Simulation summary

Crystal & Symmetry & System & Functional & Result \\
\hline
Pd₄Se & P-42₁c & +0.5% biaxial strain in the (001) plane & DFT-r2SCAN & N(E) within ~0.2 eV of E_F 0.466 states/eV per atom; strain energy 0.321 meV atom⁻¹; mean in-plane stress σ_∥ (positive = tensile) 0.689 GPa \\
Cu2SSe & P3m1 & - & rev-vdW-DF2 & N(E) within ~0.4 eV of E_F 0.332 states/eV per atom \\
LaYTi₂O₆ & I-42m & - & MACE-MPA-0 (machine-learned potential) & volume per atom 12.1 Å³ per atom \\
MgCd₄O₅ & Cm & +2% uniaxial strain along [010] & PET-OMAD-S+D3(BJ) (machine-learned potential) & strain energy 0.898 meV atom⁻¹; uniaxial tensile stress (negative in compression) 0.921 GPa \\